First-principles data

Calculations on LaFe3Sn2 (space group P6/mmm) with WC yield a magnetic moment per atom of 1.04 μB per atom.
With PBE+U, we obtain for SnMn2NaF9 (space group C2/c, #15) a magnetic moment per atom of 0.61 μB per atom.
Calculations on Sb4FeAl7O18 (space group P2) with r2SCAN yield a magnetic moment per atom of 0.17 μB per atom.
Calculations on MnRhSr4O8 (space group P4/mmm, #123) with PBE+U yield a magnetic moment per atom of 0.31 μB per atom.